| formula | space group | functional | G_VRH [GPa] | Hill Young's modulus EH [GPa] |
|---|---|---|---|---|
| Sc2AlN3 | No. 71 | PET-MAD-S 1.6 (machine-learned potential) | 168.6 | 399.6 |